formula, space group, case, theory, remark, result
Ga4NPAs2, "Pmm2, #25", -, PBE+D3(BJ), -, atomic volume 21.3 Å³ per atom
GaN, "P-6m2, #187", -, DFT (PBE), -, "near-Fermi-level density of states (DOS, window half-width ≈ 0.2 eV) 0.271 states/eV per atom; mean carrier speed at the Fermi energy 4.936 10⁵ m/s; energy relative to wurtzite 948.7 meV per atom"
chalcopyrite CuGaTe2, -, -1.5% uniaxial strain parallel to [001], DFT (PBE), -, E_strain 0.864 meV per atom; uniaxial tensile stress (negative in compression) -0.639 GPa
tetragonal SrSnO3, I4/mcm, -, DFT-LDA, doubtful: it includes the strain energy of another functional's geometry, ΔE relative to Pm-3m -40.77 meV per atom